Within r2SCAN+rVV10 shifted to the HSE06 gap, AgCeBr6 (P-1) is found to have a refractive index at long wavelengths of 3.33, an electronic permittivity of 11.1, a refractive index at 589 nm of 1.90, a birefringence at long wavelengths of 2.574, a birefringence at 589 nm of 1.315 and an onset of direct absorption at 1 per μm of 1.01 eV.
Within r2SCAN shifted to the HSE06 gap, WO3 (P4/nmm) is found to have a refractive index at long wavelengths of 2.33, an electronic permittivity of 5.45, a refractive index at 589 nm of 2.52, a birefringence at long wavelengths of 0.221, a birefringence at 589 nm of 0.364 and an onset of direct absorption at 1 per μm of 2.85 eV. Experiment gives WO3 (P21/c) a refractive index of 2.5 (single crystal, 298 K, mean of principal indices, modified Chaulnes method), an electronic permittivity of 5 (300 K) and a size of the birefringence of 0.42 (single crystal, 298 K, maximum birefringence, modified Chaulnes method).
Within r2SCAN+U shifted to the HSE06 gap, CoGaTeO6 (C2/c) is found to have a refractive index at long wavelengths of 2.24, an electronic permittivity of 5.02, a refractive index at 589 nm of 2.52, a birefringence at long wavelengths of 0.046, a birefringence at 589 nm of 0.129 and an onset of direct absorption at 1 per μm of 2.40 eV.
Within r2SCAN+rVV10 shifted to the HSE06 gap, CuSmPbSe3 (Cmcm) is found to have a refractive index at long wavelengths of 3.06, an electronic permittivity of 9.38, a refractive index at 589 nm of 3.53, a birefringence at long wavelengths of 0.189, a birefringence at 589 nm of 0.351 and an onset of direct absorption at 1 per μm of 2.20 eV.
C12H4B2Br2Cl4 (C2/c) was studied in r2SCAN+rVV10 shifted to the HSE06 gap, where its refractive index at long wavelengths equals 2.01, its electronic permittivity equals 4.04, its refractive index at 589 nm equals 2.15, its birefringence at long wavelengths equals 0.359, its birefringence at 589 nm equals 0.451 and its onset of direct absorption at 1 per μm equals 3.22 eV.
Within r2SCAN shifted to the HSE06 gap, AgNaSe (Pnma) is found to have a refractive index at long wavelengths of 2.70, an electronic permittivity of 7.28, a refractive index at 589 nm of 2.76, a birefringence at long wavelengths of 0.064, a birefringence at 589 nm of 0.329 and an onset of direct absorption at 1 per μm of 0.90 eV.
NbBaSbO6 (P-31c) was studied in r2SCAN shifted to the HSE06 gap, where its refractive index at long wavelengths equals 1.91, its electronic permittivity equals 3.64, its refractive index at 589 nm equals 1.95, its birefringence at long wavelengths equals 0.084, its birefringence at 589 nm equals 0.094 and its Abbe number equals 32.
Within r2SCAN shifted to the HSE06 gap, Lu2O3 (Ia-3) is found to have a refractive index at long wavelengths of 1.93, an electronic permittivity of 3.73, a refractive index at 589 nm of 1.96, a Abbe number of 48, an onset of direct absorption at 1 per μm of 5.39 eV and a computed onset above band gap of 0.03 eV. Experiment gives Lu2O3 (Ia-3) a refractive index of 1.91 (ceramic) and an electronic permittivity of 4.
Within r2SCAN+U shifted to the HSE06 gap, Fe3LiCs2F12 (R-3m) is found to have a refractive index at long wavelengths of 1.53, an electronic permittivity of 2.33, a refractive index at 589 nm of 1.54, a birefringence at long wavelengths of 0.059, a birefringence at 589 nm of 0.066 and a Abbe number of 43.
Within r2SCAN+rVV10 shifted to the HSE06 gap, BiNa4H (C2/m) is found to have a refractive index at long wavelengths of 2.78, an electronic permittivity of 7.74, a refractive index at 589 nm of 3.46, a birefringence at long wavelengths of 0.109, a birefringence at 589 nm of 0.460 and an onset of direct absorption at 1 per μm of 1.43 eV.
WRbAsO6 (P312) was studied in r2SCAN shifted to the HSE06 gap, where its refractive index at long wavelengths equals 1.90, its electronic permittivity equals 3.60, its refractive index at 589 nm equals 1.95, its birefringence at long wavelengths equals 0.148, its birefringence at 589 nm equals 0.170 and its Abbe number equals 23.
Within r2SCAN shifted to the HSE06 gap, CaMg2F6 (C2/m) is found to have a refractive index at long wavelengths of 1.37, an electronic permittivity of 1.89, a refractive index at 589 nm of 1.38, a birefringence at long wavelengths of 0.012, a birefringence at 589 nm of 0.012 and a Abbe number of 110. When CaMg2F6 (phase not stated) is measured, the refractive index is 1.411 (at 589 nm, greatest principal value).